First-principles data

Within r2SCAN with semicore states, a Zn atom (bonded to 4 O at 1.90 to 2.13 Å) in low-density a-InGaZnO4 (ρ = 5.24 g/cm³) (undefected host, quenched structure no. 5) (remark: such values missed their lab check; a learned potential made the glass) is found to have a ⁶⁷Zn quadrupole coupling C_Q (eQV_zz/h) of -21.7 MHz.
Al(C2H5)3Cl(ads) → Al(C2H5)2Cl(ads) + C2H5(ads) on mixed-terminated (Al/Rh) RhAl(110) was studied in harmonic transition-state theory on optB88-vdW//rev-vdW-DF2 (remark: the same calculation in rev-vdW-DF2 missed its lab check on barriers), where its log10(k_1/s⁻¹), forward step, T = 200 °C equals 10.7, its log10(k_1/s⁻¹), forward step, T = 300 °C equals 11.0, its log10(k_1/s⁻¹), forward step, T = 400 °C equals 11.1 and its lg(k_rev/s⁻¹) at 300 °C, site-normalised, unit coverages equals 5.2.
wurtzite AlN doped with 16.7% In on the cation sites (cell and ions relaxed to zero stress, single Al40In8N48 SQS cell) was studied in DFT (PBEsol) (remark: not checked against measurements), where its lattice constant a equals 3.179 Å and its c-axis lattice constant equals 5.113 Å.
Within ωB97M-V//ωB97X-D3(BJ), gaseous CoS (name: cobalt monosulfide) (remark: not checked against measurements; a ground state's spin is unsure) is found to have an adiabatic EA of 1.63 eV and a vertical photodetachment energy of the anion of 1.72 eV.
tetragonal Ta5Sb4 [I4/m] (r2SCAN-relaxed structure) was studied in hybrid DFT (HSE06), where its product of bulk resistivity and electron mean free path for current along a, with constant mean free path equals 29.4 ×10⁻¹⁶ Ω m², its (ρ₀λ)_c, constant mean free path equals 20.6 ×10⁻¹⁶ Ω m² and its ρλ (constant λ, from direction-averaged σ) equals 25.8 ×10⁻¹⁶ Ω m².
N on O's site next to Si on Hf's site in HfO2 [Pca21] (in its lowest form at each charge) was studied in hybrid DFT (HSE06) (remark: its two charges lie on unlike sites or axes; not checked against measurements), where its E(+/-) - E_VBM equals 2.32 eV, its d(E_T − E_V)/dp, +1/-1 level equals 5 meV/GPa and its pressure coefficient of E_C − ε(+1/-1) equals 4 meV/GPa.
Within HSE06 (partly with r2SCAN force constants) + T-matrix and Boltzmann transport, a Ge dopant on a Be site in bromellite (beryllium monoxide) (N_defect = 1e20 cm^-3, charge state +2, free-carrier scattering omitted) (remark: the same calculation in r2SCAN missed its lab check on dopants that give free carriers; the defect's scattering is probably a little low) is found to have a mode-averaged phonon-defect scattering rate at ν = 3 THz of 5.4 ns⁻¹, a mode-averaged phonon-defect scattering rate at ν = 4 THz of 38 ns⁻¹, a mode-averaged phonon-defect scattering rate at ν = 6 THz of 360 ns⁻¹, a mode-averaged phonon-defect scattering rate at ν = 8 THz of 110 ns⁻¹, a mode-averaged phonon-defect scattering rate at ν = 12 THz of 89 ns⁻¹ and a mode-averaged phonon-defect scattering rate at ν = 16 THz of 160 ns⁻¹.
Within DFT (PBEsol), Mg at an interstitial site in wurtzite gallium mononitride [P63mc] (q = +2) is found to have a shortest Mg–N distance around Mg (×3) of 2.03 Å, a k_stretch(Mg–N) for the 3 nearest N atoms of 5.9 eV/Å², a shortest Mg–Ga distance around Mg (×3) of 2.34 Å, a k_stretch(Mg–Ga) for the 3 nearest Ga atoms of 8.9 eV/Å², a distance from Mg to each of its 4th through 6th closest N neighbors of 2.41 Å and a Mg–N stretching force constant for the 4th to 6th nearest N atoms of -0.8 eV/Å².